Calculated properties

r2SCAN+rVV10 predicts that GaN with 16.7% cation-site Gd doping in the layered-hexagonal (h-BN-type) phase, layers held planar (zero stress, one Ga₄₀Gd₈N₄₈ special quasirandom structure (SQS)) has an ECN of Ga of 3.5, a mean bond length at Ga sites of 1.959 Å, an ECN of Gd of 4.6, a mean bond length at Gd sites of 2.268 Å, an ECN of N of 3.3 and a mean bond length at N sites of 1.980 Å.